First-principles data

1. the reaction cyclo[CH(SiI3)CHCHCHCH]* → (Cp)* + SiI3* on Si-terminated TiSi(210) (axes b < c < a): harmonic transition-state theory on rev-vdW-DF2 (remark: this method missed its lab check on barriers; an adsorbate has partly split; close to its periodic image, so may depend on the cell's size; a lower minimum than the products' lies just after the saddle) log10 of the reverse rate coefficient in s⁻¹ per surface site at 300 °C, for unit coverages of the reacting species -3.4